First-principles data

CoMoTiW (#44) (on the lattice of TiNbMoCo) was studied in r²SCAN, where its density of states within about 0.2 eV of the Fermi level equals 0.724 states/eV per atom, its mean Fermi velocity equals 3.920 10⁵ m/s, its spin polarisation near the Fermi level equals 22.75 %, its shear modulus (Hill average) equals 81.64 GPa, its Young's modulus (Hill average) equals 215.7 GPa and its largest spin moment on one atom equals 1.661 μB.

Within HSE06, B2 PdAl (Pm-3m) (+0.5% uniaxial strain along [111]) is found to have a density of states within about 0.2 eV of the Fermi level of 0.259 states/eV per atom, a mean Fermi velocity of 12.73 10⁵ m/s, an energy relative to the unstrained cell of 0.232 meV/atom and a uniaxial stress, positive in tension of 0.924 GPa.

Within r²SCAN+rVV10, Ba6MgPbO2 (Fm-3m) (-1% biaxial strain in the (001) plane) is found to have a density of states within about 0.2 eV of the Fermi level of 0.862 states/eV per atom, an energy relative to the unstrained cell of 1.173 meV/atom and a mean in-plane stress, positive in tension of -0.602 GPa.

AgSnZr6 (#200) was studied in PBEsol, where its density of states within about 0.2 eV of the Fermi level equals 0.653 states/eV per atom, its shear modulus (Hill average) equals 58.98 GPa, its Young's modulus (Hill average) equals 150.6 GPa, its elastic constant C11 equals 220.2 GPa, its elastic constant C12 equals 58.65 GPa and its elastic constant C44 equals 47.69 GPa.